Calculations on C$_{9}$H$_{9}$Br$_{2}$CuN$_{2}$ [C2/m] with r2SCAN+rVV10 yield a vibrational free energy (50 K) of 197 meV/atom, a vibrational free energy (100 K) of 195 meV/atom, a vibrational free energy (200 K) of 187 meV/atom, a vibrational free energy (298 K) of 175 meV/atom, a vibrational free energy (600 K) of 118 meV/atom and a vibrational free energy (1000 K) of 5 meV/atom.

Calculations on 2H-CuGaO$_{2}$ [P6$_{3}$/mmc] with DFT-r2SCAN yield a vibrational free energy (50 K) of 65 meV/atom, a vibrational free energy (100 K) of 63 meV/atom, a vibrational free energy (200 K) of 53 meV/atom, a vibrational free energy (298 K) of 36 meV/atom, a vibrational free energy (600 K) of -53 meV/atom and a vibrational free energy (1000 K) of -227 meV/atom.

Calculations on Ba$_{3}$O$_{6}$Sb$_{2}$ [P$\bar{1}$] with DFT-r2SCAN yield a vibrational free energy (50 K) of 45 meV/atom, a vibrational free energy (100 K) of 40 meV/atom, a vibrational free energy (200 K) of 21 meV/atom, a vibrational free energy (298 K) of -7 meV/atom, a vibrational free energy (600 K) of -134 meV/atom and a vibrational free energy (1000 K) of -359 meV/atom.

Calculations on L21 AlNi$_{2}$Ta with DFT-r2SCAN yield a vibrational free energy (50 K) of 32 meV/atom, a vibrational free energy (100 K) of 28 meV/atom, a vibrational free energy (200 K) of 9 meV/atom, a vibrational free energy (298 K) of -21 meV/atom, a vibrational free energy (600 K) of -154 meV/atom and a vibrational free energy (1000 K) of -390 meV/atom.